{"compound": "NiNd₂B₁₀", "space_group": "#55", "method": "DFT (r2SCAN)", "modulus of rigidity [GPa]": 150, "Young's modulus of elasticity [GPa]": 357, "Poisson's coefficient ν": 0.19, "calculated density [g/cc]": 5.73, "K [GPa]": 191, "universal anisotropy index (5G_V/GR + KV/KR − 6)": 0.36}
{"compound": "VRb₂Br₄", "space_group": "#139", "method": "r2SCAN+U+rVV10", "hole effective mass in the ab plane [m₀]": 5.2, "mh* (∥ c) [m₀]": 47}
{"compound": "diindium trisulfide (In₂S₃)", "space_group": "#44", "method": "r2SCAN+rVV10 shifted to the HSE06 gap", "long-wavelength index of refraction": 2.37, "ε∞": 5.61, "refractive index n (λ = 589 nm)": 2.55, "optical anisotropy Δn in the long-wavelength limit": 0.071, "Δn(589 nm)": 0.058, "optical absorption edge at 1 μm⁻¹ (direct transitions only) [eV]": 2.12, "measured": "In2S3 (β, I41/amd): electronic permittivity 6.5 (300 K, n-type); In2S3 (γ, P-3m1): refractive index 3.06 (300 K, As-doped)"}
{"compound": "Sn₃Ag₃Ca", "space_group": "#148", "method": "DFT (r2SCAN)", "Fermi-level DOS including spin-orbit effects [per eV per atom]": 0.21}
{"compound": "Ba₄SiI₄", "space_group": "#12", "method": "r2SCAN+rVV10 shifted to the HSE06 gap", "long-wavelength index of refraction": 2.48, "ε∞": 6.17, "refractive index n (λ = 589 nm)": 2.08, "optical anisotropy Δn in the long-wavelength limit": 0.139, "Δn(589 nm)": 0.221, "optical absorption edge at 1 μm⁻¹ (direct transitions only) [eV]": 0.85}
{"compound": "K₂TeO₂F₄", "space_group": "#87", "method": "DFT (r2SCAN)", "potassium electric field gradient (Vzz) [×10²¹ V/m²]": 0.31, "K-site field-gradient asymmetry parameter": 0.00, "modulus of the potassium nuclear quadrupole coupling e²Qq/h [MHz]": 0.455, "K NQR frequency ν_NQR (highest line) [MHz]": 0.228, "tellurium electric field gradient (Vzz) [×10²¹ V/m²]": -49.2, "Te-site field-gradient asymmetry parameter": 0.00}
{"compound": "Cr₄CoMgO₈", "space_group": "#119", "method": "r2SCAN+U", "bulk-to-shear modulus ratio": 2.52, "longitudinal wave velocity [km s⁻¹]": 7.84, "shear wave velocity [km s⁻¹]": 3.99, "mean sound speed [km s⁻¹]": 4.48, "ΘD [K]": 611, "lower limit of lattice thermal conductivity [W/mK]": 1.9}
{"compound": "PuTl₂Li₂Se₄", "space_group": "#12", "method": "r2SCAN+rVV10", "V/N [Å³ per atom]": 25.4}
{"compound": "Tl₃RbI₄", "space_group": "#65", "method": "r2SCAN+rVV10 shifted to the HSE06 gap", "optical absorption edge at 1 μm⁻¹ (direct transitions only) [eV]": 3.11, "calculated optical absorption onset relative to Eg [eV]": 0.18, "optical absorption edge at 10 μm⁻¹ (direct transitions only) [eV]": 3.77, "absorption coefficient at 589 nm from direct transitions [per μm]": 0.00, "ideal solar cell efficiency for a 0.5 μm thick absorber with direct absorption only [%]": 3.8}
{"compound": "C₅H₇N₃OS", "space_group": "#2", "method": "r2SCAN+rVV10 shifted to the HSE06 gap", "principal refractive index at 589 nm (42° from a)": 1.58, "refractive index at 589 nm for light polarized at 16° to b": 1.77, "principal index of refraction at λ = 589 nm with vibration direction 22° from c": 2.07}
{"compound": "Sr₁₀Si₆F", "space_group": "#121", "method": "DFT (r2SCAN)", "worst-axis ρ0λ [×10⁻¹⁶ Ω m²]": 531, "transport spin polarisation [%]": -39}
{"compound": "zinc diselenite (ZnSe₂O₅)", "space_group": "#60", "method": "DFT (r2SCAN)", "electron effective mass [m₀]": 1.50}
{"compound": "Ga₃Pd₂Mg₄", "space_group": "#12", "method": "DFT (r2SCAN)", "modulus of rigidity [GPa]": 38.5, "Young's modulus of elasticity [GPa]": 98.5, "Poisson's coefficient ν": 0.28, "calculated density [g/cc]": 5.38, "K [GPa]": 71.3, "universal anisotropy index (5G_V/GR + KV/KR − 6)": 0.82}
{"compound": "Sc₂CSe", "space_group": "#194", "method": "DFT (r2SCAN)", "average Sc Bader charge [e]": 1.75, "average C Bader charge [e]": -2.19, "average Se Bader charge [e]": -1.32}
{"compound": "WNb₈", "space_group": "#139", "method": "DFT (r2SCAN)", "unscreened Drude plasma energy [eV]": 7.38, "smallest eigenvalue of the unscreened plasma frequency tensor [eV]": 6.94, "lowest volume plasmon energy Ep [eV]": 10.59, "−Re(ε)/Im(ε) at a wavelength of 633 nm": 0.11, "opaque-surface solar absorptance α_sol [%]": 31, "visible light transmission (VLT) through a 10 nm film [%]": 20}
{"compound": "CdGe₂O₅", "space_group": "#2", "method": "DFT (r2SCAN)", "cadmium electric field gradient (Vzz) [×10²¹ V/m²]": 12.5, "Cd-site field-gradient asymmetry parameter": 0.84}
{"compound": "Pt₆La₂GeB", "space_group": "#107", "method": "DFT (r2SCAN)", "CIELAB lightness L*": 78, "colour parameter a*": 2, "b*": 2, "chroma (C*ab)": 3}
{"compound": "ScPtAu2", "space_group": "P4mm", "method": "DFT (r2SCAN)", "partial DOS of Sc 3d states at EF per eV and Sc atom": 0.34, "partial DOS of Pt 5d states at EF per eV and Pt atom": 0.12, "partial DOS of Au 5d states at EF per eV and Au atom": 0.034}
{"compound": "HgPb₂CsBr₈", "space_group": "#2", "method": "r2SCAN+rVV10", "Js [T]": 0.003, "degree of spin polarisation at the Fermi energy [%]": 1}
{"compound": "La4Co2Rh", "space_group": "I-42d", "method": "DFT (r2SCAN)", "CIELAB lightness L*": 82, "colour parameter a*": 3, "b*": 1, "chroma (C*ab)": 3}
{"compound": "PuIF", "space_group": "P4/nmm", "method": "hybrid DFT (HSE06)", "calculated min. direct gap [eV]": 0.63}
{"compound": "C₄H₈CdF₄MoN₂O₄", "space_group": "#154", "method": "r2SCAN+rVV10", "average F Bader charge [e]": -0.73}
{"compound": "NaGaH3BP2O10", "space_group": "C2/c", "method": "DFT (r2SCAN)", "r2SCAN gap without SOC [eV]": 6.07}
{"compound": "SnMgTl₂S₄", "space_group": "#121", "method": "r2SCAN+rVV10", "energy offset between the first and second valence bands [eV]": 0.96}